Crystal  Case  Theory  Remark  Shortest bond length Si-Co [Å]  Longest bond length Si-Co [Å]  Shortest bond length Si-Si [Å]  Longest bond length Si-Si [Å]  Bond length Si-Cl (to the adsorbate) [Å]
CoSi₂(111) (bare, Si-Co-Si termination)  surface Si atom (bonded to 3 Co and 2 Si, and to Cl of the adsorbate; level with the adsorbate-free surface's top heavy atom) beside intact adsorbed MoOCl4, coverage 0.91 per nm²  r2SCAN+rVV10  partly dissociated, with a bond stretched by over 18%; at best metastable, as a reacted form is lower  2.26  2.30  2.54  2.59  2.23